Hg2SeTe in R3m, -1% uniaxial deformation along [0001] | DFT-PBE | E_strain: 0.618 meV/atom | axial stress under uniaxial loading (tensile positive): -0.509 GPa
CrSi2-type tantalum digermanide, +1.5% uniaxial deformation along [0001] | DFT-PBEsol (remark: doubtful) | E_strain: 4.308 meV/atom